DFT results

GGA-PBE gives V4SnC3 in P63/mmc a theoretical density of 6.66 g/cm^3, an energy relative to competing phases of 87 meV atom⁻¹, a cohesion energy of 6.43 eV/atom and a N(EF) of 0.60 per eV per atom.